Computed values

## zinc-blende GeSi, Nb(Ge) defect
DFT (r2SCAN) results
distance from the Nb atom to its nearest neighbour, Si (charge +1): 2.46 Å
displacement of the Nb atom from the lattice site (charge +1): 0.89 Å
distance from the Nb atom to its nearest neighbour, Si (charge 0): 2.47 Å
displacement of the Nb atom from the lattice site (charge 0): 0.32 Å
distance from the Nb atom to its nearest neighbour, Si (charge -1): 2.47 Å
displacement of the Nb atom from the lattice site (charge -1): 0.13 Å

## 3C-SiC, Nb(C) defect
DD-RSH-CAM results
distance from the Nb atom to its nearest neighbour, Si (charge 0): 2.28 Å
displacement of the Nb atom from the lattice site (charge 0): 1.05 Å